Computed values

* TiC [Fm-3m, cubic], F interstitial (F_i), most stable configuration, F on the site of a displaced C atom, 6 Ti and 1 C neighboring F, host C left off lattice positions: r2SCAN meta-GGA lowest of the three local vibrational mode energies of F (host atoms fixed) 36 meV, F LVM energy (middle of 3 modes, fixed host) 36 meV, ħω_max of the three F modes (fixed host) 44 meV